DFT results

Crystal & System & Method & Remark & Defect formation energy of the +6 charge state for E_F at the valence band edge [eV] & Defect formation energy of the +5 charge state for E_F at the valence band edge [eV] \\
\hline
anatase titania & Mn_{i} defect, optimal growth conditions for doping, Mn at -0.32 eV on a chemical-potential scale where the pure element is 0 & r2SCAN with HSE06 band edges & a lower state may be missing; an unsure finite-size correction; not checked against measurements & -12.32 & -11.89 \\